First-principles data

vacancy-compensated Mg-doped Pca2₁ ZrO2, Mg on 3.12% of cation sites and vacancies on 1.56% of O sites, stress-free, one quasi-random Zr31MgO63 cell / HSE06 (remark: not checked against measurements) / calculated bandgap (counting any defect levels): 5.21 eV
SiO2 on 4H-SiC(1-100), C atom (bonded to 4 Si at 1.88 to 1.89 Å; 6.4 Å into the 4H-SiC from the interface) in a stack / PBEsol ΔSCF on HSE06 geometries (remark: atoms' shifts narrowly missed their lab check; one small model of the interface) / core-level shift (CLS) of C 1s from its mean binding energy at interior sites of the 4H-SiC: -0.01 eV / initial-state term of ΔE_B(C 1s) relative to the mean E_B inside the 4H-SiC: -0.01 eV / total minus initial-state C 1s core-level shift (both relative to the mean line inside the 4H-SiC): 0.00 eV